Ni(CH3)Cl adsorbed on Al-terminated NiAl(100) / rev-vdW-DF2 / Ni-Cl bond length within the adsorbate 2.36 Å